{"formula": "the reaction Ni(CH3N(CH3)CHCH(CH3)O)* → Ni* + CH3N(CH3)CHCH(CH3)O* on Ni/Si-terminated NiSi(111)", "xc": "optB88-vdW//rev-vdW-DF2", "remark": "this method puts whole depositions too far uphill", "reaction energy relative to isolated adsorbed species, without coadsorbate interactions [eV]": -0.19}
{"formula": "hydroxylated β-Ga2O3(010) with 5.8 terminal and 5.8 bridging OH/nm²", "case": "reaction O-GaMe2* → O-Ga(CH2)* + CH4 (hydrogen transfer between ligands; following O-H* + GaMe3 → O-GaMe2* + CH4; the grafted Ga is bonded to one O and one OH of the surface), 1.37 nm² surface cell", "xc": "HSE06-D3(BJ)//r2SCAN+rVV10", "remark": "not checked against measurements; other bonds change too", "reaction energy ΔE_r to the isolated products [eV]": 0.26, "ΔE(ads. products), pre-desorption reaction energy [eV]": 0.13, "product desorption energy [eV]": 0.13}
{"formula": "reaction Ru(cyclo[CH2CHCHCHCHCH])(cymene)* → Ru(cymene)* + cyclo[CH2CHCHCHCHCH]* on Ru(10-11)", "case": "cymene: p-cymene", "xc": "optB88-vdW//rev-vdW-DF2", "remark": "this method puts whole depositions too far uphill", "reaction energy relative to isolated adsorbed species, without coadsorbate interactions [eV]": -0.76}
{"formula": "Si0.5Ge0.5(100)-(2×1), with one F on each dimer atom", "case": "etch step (*Ge)SiF3 + F(g) → *Ge• + SiF4(g) (F• breaking the last Si-Ge back bond, from the Si side; once the site has reacted with 2 F2), Si site, starting bonds (Å): F 1.56, F 1.59, F 1.59, Ge 2.36, cell 1.22 nm²", "xc": "RPBE//r2SCAN+rVV10", "remark": "not checked against measurements; one random arrangement of the alloy", "ΔE (separated reactants → separated products) [eV]": -5.10}
{"formula": "bare W(110)", "case": "reaction HfCl4 → HfCl3* + Cl* at a full inhibitor layer of hexafluoroacetylacetone (enol) (bound by Hhfac → C5HO2F6* + ½ H2; 2.0 per nm²), 1.48 nm² cell", "xc": "r2SCAN+rVV10", "remark": "not checked against measurements", "reaction energy from the separated reactants to the adsorbed products [eV]": -1.69}
{"formula": "reaction Si(CH3)(OCH(CH2N(CH3)2)(CH3))* → SiOCH(CH2N(CH3)2)(CH3)* + CH3* on Cu(111)", "xc": "rev-vdW-DF2", "remark": "not checked against measurements", "reaction energy relative to isolated adsorbed species, without coadsorbate interactions [eV]": 1.07}
{"formula": "Si(100)-(2×1) with two H per dimer, one on each dimer atom", "case": "reaction Si-H* + PH2(tBu) → Si-PH(tBu)* + H2 (PH2(tBu) = (tert-butyl)phosphine), 1.18 nm² supercell", "xc": "HSE06-D3(BJ)//r2SCAN+rVV10", "remark": "not checked against measurements", "reaction energy between isolated reactants and isolated products [eV]": -0.47}
{"formula": "reaction C2H2* → 2 CH* on Ni-terminated δ-Ni2Si(100) (axes b < a < c)", "xc": "r2SCAN+rVV10//rev-vdW-DF2", "remark": "not checked against measurements", "reaction energy relative to isolated adsorbed species, without coadsorbate interactions [eV]": 0.68}
{"formula": "otherwise hydrogen-terminated GaN(0001) surface with one substitutional indium atom on the nearest same-sublattice top-layer site not bonded to the reaction site", "case": "reaction NH2* + H* → NH3(g) (recombinative desorption) at two neighbouring top atoms (Ga-NH2 and Ga-H), H on 3 of every 4 surface atoms, 1.05 nm² slab cell", "xc": "ωB97M-V//r2SCAN+rVV10", "remark": "not checked against measurements", "reaction energy ΔE_r to the isolated products [eV]": 2.84, "ΔE(ads. products), pre-desorption reaction energy [eV]": 1.00, "product desorption energy [eV]": 1.84}
{"formula": "decomposition of adsorbed RhCl(PF3) to adsorbed RhCl and adsorbed PF3 on Rh(111) with 6.0 preadsorbed Cl atoms per nm²", "case": "surface cell area 1.01 nm²", "xc": "optB88-vdW//rev-vdW-DF2", "remark": "this method puts whole depositions too far uphill; the layer rearranges into a higher form than its reference, and a lower one may exist; an adsorbed state may be short-lived", "reaction energy relative to isolated adsorbed species, without coadsorbate interactions [eV]": -0.25}
{"formula": "the reaction CH3NH* → CH2NH* + H* on Mo(110)", "xc": "r2SCAN+rVV10//rev-vdW-DF2", "remark": "not checked against measurements", "reaction energy relative to isolated adsorbed species, without coadsorbate interactions [eV]": -0.74}
{"formula": "decomposition of surface-bound SiH3SiHSiH3 to SiH3SiH* and SiH3* on Ru/Si-terminated CsCl-type RuSi (110)", "xc": "RPBE//rev-vdW-DF2", "remark": "not checked against measurements; a bond is so stretched that an adsorbate may be little more than its pieces", "reaction energy relative to isolated adsorbed species, without coadsorbate interactions [eV]": -0.14}
{"formula": "SiBCN glass (H atomic fraction 8%, model stoichiometry Si28B24N54C8H10)", "case": "reaction B-N + H2O → B-OH + H-N of one molecule with one B-N bond, attack on B with 2 N and 1 C neighbours at one 1.46 Å bond chosen for a low-lying transition state, the departing N having 1 B and 2 Si neighbours at 109° and 114° to the bond", "xc": "rev-vdW-DF2 on r2SCAN+rVV10 geometries", "remark": "the same calculation in r2SCAN+rVV10 missed its lab check on reaction energies; the glass is a bond-switching model; this glass's gap and easiest reactions may be those of defects; the attacked bond doesn't fully break", "reaction energy relative to the gas-phase molecule and the pristine glass (negative = exothermic) [eV]": -0.92}
{"formula": "the reaction ring-C5* → CCCCC* on Ir(211)", "case": "ring-C5: a ring of bare carbon atoms", "xc": "rev-vdW-DF2", "remark": "not checked against measurements", "reaction energy relative to isolated adsorbed species, without coadsorbate interactions [eV]": -1.39}
{"formula": "otherwise clean 2×1-reconstructed Ge(001) under an in-plane strain of +1.5%", "case": "reaction Cl* + H* → HCl(g) (recombinative desorption) at the two atoms of one dimer (Ge-Cl and Ge-H), 2.64 nm² surface cell", "xc": "r2SCAN+rVV10", "remark": "not checked against measurements", "reaction energy ΔE_r to the isolated products [eV]": 1.97, "ΔE(ads. products), pre-desorption reaction energy [eV]": 1.64, "product desorption energy [eV]": 0.33}
{"formula": "fragmentation of adsorbed CHOH into CH and OH adspecies on Si-terminated Mo3Si(110)", "xc": "rev-vdW-DF2", "remark": "not checked against measurements", "reaction energy relative to isolated adsorbed species, without coadsorbate interactions [eV]": -0.97}
{"formula": "amorphous-phase LaAlO3", "case": "reaction La-O + H2O → La-OH + H-O of one molecule with one La-O bond, lowest value found among bonds of this type", "xc": "rev-vdW-DF2 on r2SCAN+rVV10 geometries", "remark": "the same calculation in r2SCAN+rVV10 missed its lab check on reaction energies; a learned potential made the glass; the search is unsure in glasses with a metal; the attacked bond doesn't fully break", "reaction energy relative to the gas-phase molecule and the pristine glass (negative = exothermic) [eV]": -1.50}
{"formula": "RuF2* → RuF* + F* on the Al-terminated RuAl(100) surface", "xc": "r2SCAN+rVV10//rev-vdW-DF2", "remark": "this method puts whole depositions too far uphill", "reaction energy relative to isolated adsorbed species, without coadsorbate interactions [eV]": -0.04}
{"formula": "Ti(0001) at a terrace loading of 0.8 F/nm²", "case": "etch step *TiF + *F → TiF2(g) (the Ti is an adatom, and takes F from the terrace), 1.19 nm² surface cell", "xc": "rev-vdW-DF2//r2SCAN+rVV10", "remark": "not checked against measurements; its electronic state is in doubt; r2SCAN+rVV10's magnetism here may be an artefact", "reaction energy with the adsorbed products as the final state [eV]": 0.54, "energy change to the adsorbed product in its lowest-energy binding mode found [eV]": 0.17}
{"formula": "OH-terminated amorphous Al2O3 (7.2 OH nm⁻²)", "case": "reaction [C6H6N]* + Mo(NtBu)2(NMe2)2 → NMe2* + [C6H6N]Mo(NtBu)2(NMe2) (Mo(NtBu)2(NMe2)2 = bis(tert-butylimido)bis(dimethylamido)molybdenum) at a full inhibitor layer of aniline (bound by aniline + OH* → C6H6N* + H2O; 4.5 per nm²), 1.11 nm² supercell", "xc": "ωB97M-V//r2SCAN+rVV10", "remark": "not checked against measurements; a surface atom is drawn up, over an unknown barrier; one patch of a glass that a learned potential made; the slab has a lower form", "reaction energy between isolated reactants and isolated products [eV]": 3.71}
{"formula": "HCO* -> CH* + O* on γ-TiAl(110) with Al termination", "xc": "rev-vdW-DF2", "remark": "not checked against measurements", "reaction energy relative to isolated adsorbed species, without coadsorbate interactions [eV]": -2.12}
{"formula": "bare silicon (001) wafer surface, 2×1 reconstructed", "case": "reaction C (second layer) + Si (top layer) → C (top layer) + Si (second layer) (direct exchange between the top two layers; the two bonded atoms swap places directly, with no adatom or vacancy to help), 2.36 nm² surface cell", "xc": "rev-vdW-DF2//r2SCAN+rVV10", "remark": "not checked against measurements; a bare dimer is flat rather than buckled in some state", "reaction energy [eV]": -0.39, "reaction energy to the product, at the best site found [eV]": -0.50}
{"formula": "alpha-AlF3(11-20)", "case": "ligand transfer F* + TiCl4 → Cl* + TiFCl3, which hands Cl to a top Al atom (originally bonded to 5 F), 1.39 nm² surface cell", "xc": "RPBE//r2SCAN+rVV10", "remark": "not checked against measurements", "ΔE (separated reactants → separated products) [eV]": 0.14, "reaction energy before product desorption, relative to the separated reactants [eV]": 0.16, "E_des of the gaseous product [eV]": -0.03}
{"formula": "amorphous GeS2", "case": "reaction S-S + HF → S-F + H-S of one molecule with one S-S bond, mean over 3 typical bonds", "xc": "rev-vdW-DF2 on r2SCAN+rVV10 geometries", "remark": "the same calculation in r2SCAN+rVV10 missed its lab check on reaction energies; a learned potential made the glass; many such bonds gave no path", "reaction energy relative to the gas-phase molecule and the pristine glass (negative = exothermic) [eV]": 1.08}
{"formula": "a-SiO_x with x = 1.5 (simulation cell: Si44O66)", "case": "reaction Si-Si + H2O → Si-OH + H-Si of one molecule with one Si-Si bond, scission of a representative 2.33 Å Si–Si bond, attacked end attached to 3 O and 1 Si, leaving end to 1 O and 3 Si at 104°, 108° and 114° relative to the scissile bond", "xc": "rev-vdW-DF2 on r2SCAN+rVV10 geometries", "remark": "the same calculation in r2SCAN+rVV10 missed its lab check on reaction energies; the glass is a bond-switching model", "reaction energy relative to the gas-phase molecule and the pristine glass (negative = exothermic) [eV]": -0.40}
{"formula": "hydroxylated ZrO2(-111) in the monoclinic phase, with 4.5 bridging OH/nm²", "case": "reaction O-H* + Ru(tmm)(CO)3 → O-Ru(CO)3(tmm·H)* (Ru(tmm)(CO)3 = tricarbonyl(trimethylenemethane)ruthenium) at a full inhibitor layer of butanal (bound by butanal + H* → C4H9O*; 3.0 per nm²), 1.33 nm² supercell", "xc": "rev-vdW-DF2//r2SCAN+rVV10", "remark": "not checked against measurements", "reaction energy from the separated reactants to the adsorbed products [eV]": 1.14}
{"formula": "methylated amorphous SiO2 (a model of SiOCH), with 2.8 Si-CH3 and 1.4 OH per nm²", "case": "reaction O-H* + Ru(tmm)(CO)3 → O-Ru(CO)3(tmm·H)* (Ru(tmm)(CO)3 = tricarbonyl(trimethylenemethane)ruthenium), 1.45 nm² cell", "xc": "optB88-vdW//r2SCAN+rVV10", "remark": "not checked against measurements; one patch of a glass that a learned potential made; the slab may have a lower form", "reaction energy from the separated reactants to the adsorbed products [eV]": -1.03}
{"formula": "amorphous-phase Si4O5N2", "case": "reaction Si-N + NH3 → Si-NH2 + H-N of one molecule with one Si-N bond, lowest value found among bonds of this type", "xc": "rev-vdW-DF2 on r2SCAN+rVV10 geometries", "remark": "the same calculation in r2SCAN+rVV10 missed its lab check on reaction energies; a learned potential made the glass", "reaction energy relative to the gas-phase molecule and the pristine glass (negative = exothermic) [eV]": -1.43}
{"formula": "OH-terminated amorphous HfO2 (6.7 OH nm⁻²)", "case": "reaction O-H* + Ru(PhEt)(Et-chd) → O-Ru(PhEt)(Et-chd·H)* (Ru(PhEt)(Et-chd) = (1-ethyl-1,4-cyclohexadiene)(ethylbenzene)ruthenium), 1.19 nm² supercell", "xc": "HSE06-D3(BJ)//r2SCAN+rVV10", "remark": "not checked against measurements; a structure isn't fully relaxed; one patch of a glass that a learned potential made", "reaction energy from the separated reactants to the adsorbed products [eV]": -0.92}
{"formula": "the reaction CNH2* → CNH* + H* on Al-terminated Al3Ti(110)", "xc": "r2SCAN+rVV10//rev-vdW-DF2", "remark": "not checked against measurements", "reaction energy relative to isolated adsorbed species, without coadsorbate interactions [eV]": 0.16}
{"formula": "decomposition of chemisorbed or physisorbed CH2CN to surface-bound CHCN and H on N/Ti-terminated TiN(100)", "xc": "r2SCAN+rVV10//rev-vdW-DF2", "remark": "not checked against measurements", "reaction energy relative to isolated adsorbed species, without coadsorbate interactions [eV]": 1.10}
{"formula": "fragmentation of adsorbed SiH2N(CH3)2 into N(CH3)2 and SiH2 adspecies on Si-terminated TaSi2(10-12)", "xc": "optB88-vdW//rev-vdW-DF2", "remark": "not checked against measurements", "reaction energy relative to isolated adsorbed species, without coadsorbate interactions [eV]": -0.01}